crystal, system, theory, new O-H bond length in the product [Å]
"OH-terminated SiO₂(101) (α-cristobalite, single silanols, 4.9 OH nm⁻²)", "etch step (*O)TiF3 + HF(g) + H2O(g) → *OH + H2O(g) + TiF4(g) (HF breaking the last Ti-O back bond, with H2O as the proton's relay; once the site has reacted with 2 HF; Ti in place of the reacting Si atom; the site also has a dative bond to *OH), cell area 1.63 nm²", r2SCAN+rVV10, 0.97